Simulation summary

* Ta3Ni7Ga2 in P-3m1, no spin: r2SCAN meta-GGA density 11.91 g/cm³, cohesive energy 5.49 eV/atom, states at Fermi level 0.543 per eV per atom
* Na3LuSnO5 in C2/m, monoclinic: HSE06 hybrid DFT calculated band gap 4.47 eV
* TlHgSbTe3 in R-3m, rhombohedral: HSE06 hybrid DFT calculated least direct gap 0.97 eV
* Nd4O5(O2)2 in C2/m, monoclinic: r2SCAN+rVV10 (remark: 4f moments left out) largest atomic moment 0.39 μB, magnetisation 0.00 T, lead of parallel spins over the best other order -2 meV per magnetic atom